Simulation summary

Compound & Case & Theory & Remark & Segregation energy from a substitutional site in bulk NiSi2 (negative if bound) [eV] \\
\hline
Mn replacing Si at the NiSi$_{2}$(111)/TiN(111) coincidence interface (Si-terminated NiSi$_{2}$, Ti-terminated TiN) & substituting for Si 2.3 Å from the interface plane, one solute atom per 0.88 nm², matched at 7:12 surface cells, rotated by 10.9°, TiN strained by -2.8% and -2.8% & r2SCAN meta-GGA & not checked against measurements; an idealized interface, with no sites tried inside the TiN; the solute relaxes over 1 Å off that site & 0.72 \\